Q: What does DFT-r2SCAN give for Er on Mg's site in MgAl2O4 spinel (space group Fd-3m)?
A: The nearest-neighbour distance d_NN of Er (neighbour: O), charge 0 is 2.04 Å and the displacement of Er from the lattice site in charge state 0 is 0.18 Å.

Task: estimate the DFT-HSE06 result for substitutional Er on the In site in cubic indium sesquioxide (at the 24d position, 6 × O at ⟨d⟩ = 2.19 Å).
Answer: nearest-neighbour distance d_NN of Er (neighbour: O), charge 0 2.20 Å and displacement of Er from the lattice site in charge state 0 0.01 Å